We ran transition-state theory on r²SCAN+rVV10 on the reaction Se-Se + H2O → Se-OH + H-Se of one molecule with one Se-Se bond in amorphous As2Se3 (at one 2.31 Å bond picked as typical, with the attacked Se bonded to 1 Se and 1 As, and the leaving Se to 1 Se and 1 As at an angle of 103° to the bond) (remark: not checked against measurements; a learned potential made the glass; other bonds change too; no tunnelling or back reaction) and found that its log10 prefactor (s⁻¹, incl. ZPE term, 900 °C) is 13.2.